{"formula": "Os2Si2Th", "sg": "I4/mmm, #139", "case": "+3% strain along the [001] axis, no transverse cell relaxation", "xc": "r2SCAN", "frequency of the lowest Γ-point optical mode (negative values denote imaginary frequencies) [cm^-1]": 89.52}
{"formula": "CdSe2Sn", "sg": "R-3m, #166", "xc": "MACE-MPA-0 (machine-learned potential)", "mean atomic volume [Å3/atom]": 26}
{"formula": "MnCoAlSi", "sg": "F-43m", "case": "+1.5% uniaxial strain along [111], other dimensions held", "xc": "PBE", "remark": "doubtful", "density of states within about 0.2 eV of the Fermi energy [states/eV per atom]": 0.751}
{"formula": "BrCl5Cs2Pb2", "sg": "Cmmm, #65", "xc": "LDA", "CBM effective mass [mₑ]": 0.27}
{"formula": "AlAs2GaN4", "sg": "P3m1, #156", "xc": "SevenNet-l3i5 (machine-learned potential)", "remark": "doubtful: it relaxed to a cell whose proportions differ from the given one's by over 8%", "ΔEf [eV/atom]": -0.1}
{"formula": "CGePbSn", "sg": "P3m1, #156", "xc": "r2SCAN", "density of states within about 0.2 eV of the Fermi energy [states/eV per atom]": 0.228}
{"formula": "Ge2Ni3PtSi2", "sg": "Pm, #6", "case": "at p = 1.5 GPa", "xc": "PBE", "computed electronic band gap [eV]": 0.0}
{"formula": "CaI3K", "sg": "P4/mbm, #127", "xc": "PET-MAD-S 1.6 (machine-learned potential)", "GH [GPa]": 7.79, "E_Hill [GPa]": 20.30, "elastic stiffness c11 [GPa]": 23.83, "elastic stiffness c12 [GPa]": 16.19, "elastic stiffness c13 [GPa]": 8.73, "elastic stiffness c33 [GPa]": 40.74}
{"formula": "monoclinic N3Na", "case": "at p = 6 GPa", "xc": "PBEsol", "remark": "without LO-TO splitting", "top zone-centre optical mode [cm^-1]": 2298}
{"formula": "sinoite (N2OSi2)", "case": "at p = 4 GPa", "xc": "PET-OMAD-S (machine-learned potential)", "frequency of the lowest Γ-point optical mode (negative values denote imaginary frequencies) [cm^-1]": 225.6}
{"formula": "GaBNAs", "sg": "P-6m2", "xc": "LDA", "computed electronic band gap [eV]": 0.5}
{"formula": "Al3Ga3Ni2Pt2", "sg": "Pm, #6", "case": "ε_biax = +1.5% in the (001) plane", "xc": "r2SCAN", "computed electronic band gap [eV]": 0.0}